{"compound": "zinc blende manganese mononitride", "space_group": "F-43m", "system": "Ti_{Mn} defect, 1/16 substitution", "method": "GGA-PBEsol", "remark": "doubtful: the cells may differ in a second way, such as a distortion that only some of them made, so their differences needn't come from the stated change", "density of states within about 0.4 eV of the Fermi level [states/eV per atom]": 0.666, "spin polarisation near the Fermi level [%]": -55.95, "net spin moment of the cell [μB]": 16.15, "largest spin moment on one atom [μB]": 1.182}
{"compound": "Zr3CuAl3Ge2", "space_group": "P-62m", "system": "Al_{Ge} (q = 0) defect, 27-atom cell, chemical potentials of the pure elements", "method": "r²SCAN", "formation energy [eV]": 0.55}